Computed values

Calculations on ordered Cs0.5Rb0.5F2 in I41/amd with MS-B86bl (remark: doubtful: it includes the strain energy of another functional's geometry) yield a ΔE vs. Cmmm order of -13.30 meV/atom. Calculations on Y4BSeS2 in Imma (Imma order with 62% unlike pairs) with N12 (remark: doubtful: it includes the strain energy of another functional's geometry) yield a ΔE vs. Cmmm order of 92.85 meV/atom. Calculations on NiRuAl3 in I4mm with HSE12s+SOC (remark: doubtful: it includes the strain energy of another functional's geometry) yield a ΔE vs. Cmmm order of -68.88 meV/atom. Calculations on Zr4C2NO in P-1 with hybrid DFT (HSE06) (remark: doubtful: it includes the strain energy of another functional's geometry) yield a ΔE vs. Cmmm order of -11.11 meV/atom.